Computed values

| Formula | Symmetry | System | Theory | Remark | Result |
|---|---|---|---|---|---|
| zinc sulfide | P3m1, no. 156 | under biaxial strain of -1.2% in the (0001) plane | PBE | - | energy relative to the unstrained structure 2.964 meV atom⁻¹; mean in-plane normal stress in the tension-positive convention -1.767 GPa |
| zincblende indium phosphide | - | under biaxial strain of +1% in the (001) plane | PBEsol | - | energy relative to the unstrained structure 1.158 meV atom⁻¹; mean in-plane normal stress in the tension-positive convention 0.872 GPa |
| orthorhombic dicalcium silicide | - | -3% [010] uniaxial strain, lateral dimensions fixed | PBEsol | - | energy relative to the unstrained structure 6.291 meV atom⁻¹; uniaxial stress (tension positive) -2.487 GPa |
| V3Mn3Sn2 | Pm, no. 6 | uniaxial [010] strain of +2% | MACE-MPA-0 (machine-learned potential) | - | energy relative to the unstrained structure 2.725 meV atom⁻¹; uniaxial stress (tension positive) 2.901 GPa |
| Cu2CdSn | P-6m2, no. 187 | under biaxial strain of +2.4% in the (11-20) plane | PBEsol | doubtful | energy relative to the unstrained structure 2.770 meV atom⁻¹ |
| Ba2SnTiO6 | P4/mmm, no. 123 | under biaxial strain of +1% in the (110) plane | CHGNet 0.3.0 (machine-learned potential) | - | energy relative to the unstrained structure 2.284 meV atom⁻¹; mean in-plane normal stress in the tension-positive convention 2.548 GPa |
| BaZrS2 | R-3m, no. 166 | uniaxial [1-100] strain of +1.5% | SevenNet-l3i5 (machine-learned potential) | - | energy relative to the unstrained structure 0.771 meV atom⁻¹; uniaxial stress (tension positive) 0.700 GPa |
| Sr2ZnBi2 | Ibam | +1.2% uniaxial strain along [001] | PBE+D3 | - | energy relative to the unstrained structure 0.786 meV atom⁻¹; uniaxial stress (tension positive) 0.589 GPa |